Calculated properties

compound & space group & case & lab value & method & remark & result \\
\hline
Rb2TeO2F4 & I4/m & - & - & r2SCAN+D3(BJ) & without LO-TO splitting & highest optical phonon frequency at Γ 837 1/cm \\
AuPdSn & P4/nmm & lattice fixed to that of AuInSn & - & r2SCAN meta-GGA & doubtful: a control may not isolate what it is meant to, or may not be quite as described & DOS near E_F (about ±0.2 eV) 0.618 states/eV per atom; Drude plasma energy ħω_p averaged over directions 5.503 eV; ab-plane unscreened plasma frequency 5.582 eV; ω_p ∥ c 5.342 eV; orientation-averaged ρλ product 11.24 10⁻¹⁶ Ω m²; basal-plane resistivity scaling figure of merit (ρ_0λ) 10.53 10⁻¹⁶ Ω m² \\
Sc2ZrN3 & P-3m1 & - & - & PET-OMat-S (machine-learned potential) & - & bulk modulus B 208 GPa \\
HfO2 & Pbcn & - & HfO2 (monoclinic, P21/c): highest zone-centre phonon 774 cm⁻¹ (highest Raman-active mode, Raman spectroscopy) & r2SCAN meta-GGA & without LO-TO splitting & highest optical phonon frequency at Γ 787 1/cm \\